{"formula": "Y2Cu4GaAl3", "sg": "P-4m2", "xc": "r2SCAN meta-GGA", "electron occupation of the 4d subshell per yttrium atom": 2.1, "DOS-weighted average of E − EF over occupied Y 4d states [eV]": -2.14, "electron occupation of the 3d subshell per copper atom": 9.7, "DOS-weighted average of E − EF over occupied Cu 3d states [eV]": -3.53, "electron occupation of the 4s subshell per gallium atom": 1.1, "DOS-weighted average of E − EF over occupied Ga 4s states [eV]": -6.71}
{"formula": "NbRuP", "sg": "Pnma", "xc": "r2SCAN meta-GGA", "electron occupation of the 4d subshell per niobium atom": 4.3, "DOS-weighted average of E − EF over occupied Nb 4d states [eV]": -3.08, "electron occupation of the 4d subshell per ruthenium atom": 7.3, "DOS-weighted average of E − EF over occupied Ru 4d states [eV]": -3.18, "electron occupation of the 3p subshell per phosphorus atom": 3.4, "DOS-weighted average of E − EF over occupied P 3p states [eV]": -5.59}
{"formula": "FrBiCl14", "sg": "P1", "xc": "r²SCAN+rVV10", "electron occupation of the 6s subshell per bismuth atom": 1.9, "normalized first moment of the occupied Bi 6s projected density of states about the VBM [eV]": -9.05, "electron occupation of the 6p subshell per bismuth atom": 1.8, "electron occupation of the 3p subshell per chlorine atom": 5.1, "normalized first moment of the occupied Cl 3p projected density of states about the VBM [eV]": -2.10}
{"formula": "Ce2RhSi3", "sg": "P6/mmm", "xc": "r2SCAN meta-GGA", "electron occupation of the 5d subshell per cerium atom": 2.3, "DOS-weighted average of E − EF over occupied Ce 5d states [eV]": -2.54, "electron occupation of the 4f subshell per cerium atom": 1.1, "DOS-weighted average of E − EF over occupied Ce 4f states [eV]": -0.45, "electron occupation of the 4d subshell per rhodium atom": 8.4, "DOS-weighted average of E − EF over occupied Rh 4d states [eV]": -2.76}